First-principles data

TaMoS4 [P1, no. 1], V_Ta[0] center, supercell size: 36 atoms
functional: HSEsol
average DOS within approximately ±0.4 eV of the Fermi level: 0.349 states/eV per atom

Pd4GaAl3 [R3], neutral Ga-on-Pd antisite (13-fold site), 32-atom cell
functional: r2SCAN+rVV10+SOC
average DOS within approximately ±0.4 eV of the Fermi level: 0.170 states/eV per atom

Hf2ZrTaFe8 [P3m1, no. 156], Y_Hf center (next to 12 Fe, 3 Hf and 1 Ta), doped with 16.7% yttrium
functional: r²SCAN
average DOS within approximately ±0.4 eV of the Fermi level: 0.586 states/eV per atom
spin polarization near EF: 7.69 %
total magnetic moment per cell: 45.21 μ_B
highest spin moment of any atom: 2.586 μ_B

Co2Pd3Ni [P1]
functional: GGA-PBEsol
average DOS within approximately ±0.4 eV of the Fermi level: 1.183 states/eV per atom
spin polarization near EF: -64.52 %
highest spin moment of any atom: 1.944 μ_B

BaSrMgTaO6 [F-43m, no. 216]
functional: HISS
average DOS within approximately ±0.4 eV of the Fermi level: 0.490 states/eV per atom

CaMn6As4 [P-6m2, no. 187], Ca_As[0] center (9-fold site), supercell size: 33 atoms
functional: GGA-PBEsol
remark: not the ground state
average DOS within approximately ±0.4 eV of the Fermi level: 0.807 states/eV per atom
spin polarization near EF: -19.00 %
total magnetic moment per cell: 36.8 μ_B
highest spin moment of any atom: 2.376 μ_B

Pd2NiAu3Sn6 [C2/m, no. 12]
functional: r²SCAN
average DOS within approximately ±0.4 eV of the Fermi level: 0.372 states/eV per atom

NbCr2Pd9 [P4/mmm], neutral Pd-on-Nb antisite, 48-atom cell
functional: r²SCAN
average DOS within approximately ±0.4 eV of the Fermi level: 0.965 states/eV per atom
spin polarization near EF: 37.07 %
total magnetic moment per cell: 25.53 μ_B
highest spin moment of any atom: 3.508 μ_B

LaRh2P2 [I4/mmm, no. 139]
functional: HISS
average DOS within approximately ±0.4 eV of the Fermi level: 0.274 states/eV per atom

CrCoPt2 [P4/mmm]
functional: LDA (VWN)
remark: doubtful
average DOS within approximately ±0.4 eV of the Fermi level: 1.122 states/eV per atom
spin polarization near EF: 71.05 %
highest spin moment of any atom: 2.306 μ_B

Ca2Rh3NiGa4 [P-4m2, no. 115], Ga_Ca[0] center, supercell size: 30 atoms
functional: r²SCAN
average DOS within approximately ±0.4 eV of the Fermi level: 0.393 states/eV per atom

MoRu4Al3 [I4/mmm, no. 139]
functional: r²SCAN
average DOS within approximately ±0.4 eV of the Fermi level: 0.430 states/eV per atom

SrCoGa5 [P4/mmm, no. 123], La_Sr center, substitution level 1/4
functional: r²SCAN
average DOS within approximately ±0.4 eV of the Fermi level: 0.369 states/eV per atom

ZrFePd4 [F-43m]
functional: r2SCAN-L
average DOS within approximately ±0.4 eV of the Fermi level: 0.992 states/eV per atom
spin polarization near EF: -56.50 %
highest spin moment of any atom: 3.108 μ_B

Zr4MnRh3 [P4/mmm, no. 123], Ta_Zr center (8-fold site), substitution level 1/16
functional: DFT-LDA
average DOS within approximately ±0.4 eV of the Fermi level: 0.852 states/eV per atom

Nb3S4 [P63/m, no. 176], C_S center (4-fold site), doped with 12.5% carbon
functional: mBEEF
average DOS within approximately ±0.4 eV of the Fermi level: 0.385 states/eV per atom

β-Mn-type Mo3Al2C, Ge_C center, substitution level 1/4
functional: HISS
average DOS within approximately ±0.4 eV of the Fermi level: 0.416 states/eV per atom

ScZr12Al3 [P4/mmm, no. 123], V_Zr[0] center (site 5 of 5), supercell size: 32 atoms
functional: mBEEF
average DOS within approximately ±0.4 eV of the Fermi level: 1.056 states/eV per atom

Y4CNSe2 [P2/m, no. 10], Y_i[0] center, supercell size: 32 atoms
functional: GGA-PBEsol
average DOS within approximately ±0.4 eV of the Fermi level: 0.303 states/eV per atom

Ti6InSb2 [P-62m, no. 189], Bi_Sb center, doped with 16.7% bismuth
functional: optB88-vdW
average DOS within approximately ±0.4 eV of the Fermi level: 0.852 states/eV per atom

Ti3Mo3Ru7 [R3m, no. 160], Hf_Mo center (next to 4 Mo and 12 Ru), substitution level 1/12
functional: DFT-LDA
average DOS within approximately ±0.4 eV of the Fermi level: 1.183 states/eV per atom

Ba6PtSb2 [P31m, no. 157], As_Sb center, substitution level 1/6
functional: HISS
average DOS within approximately ±0.4 eV of the Fermi level: 0.673 states/eV per atom

La8SnSb3Te4 [R-3m, no. 166]
functional: r2SCAN+D3(BJ)-ATM
average DOS within approximately ±0.4 eV of the Fermi level: 0.399 states/eV per atom

HfTi5CuTe2 [Amm2, no. 38]
functional: r2SCAN+SOC
average DOS within approximately ±0.4 eV of the Fermi level: 0.725 states/eV per atom